First-principles data

At the DFT-HSE06 level, the Ca-F pair (CaZr–FO) in monoclinic zirconium(IV) oxide (charge 0, spin 1/2, on the O site with 3 Zr at a mean 2.09 Å, about C1 symmetry, nucleus: Zr with 7 O at 2.05 to 2.27 Å, 3.24 Å from the atom with the most spin) (remark: this charge is never the stable one; the isotropic part lacks core polarization) shows an axial hyperfine parameter b of ⁹¹Zr (defined by A∥ = a + 2b) of 0.11 MHz.